Calculated properties

We ran hybrid DFT (HSE06) on Cl_C-H_i in 4H-SiC (at the k site of C, total magnetic moment 0 μ_B for q = +2 and 1 μ_B for q = +1) (remark: such values missed their lab check) and found that its emission bandwidth at 0 K for electron capture by a center of charge +2 is 0.27 eV and its spectral width of the emission at T = 0 K (h⁺ capture, initial q = +1) is 0.46 eV.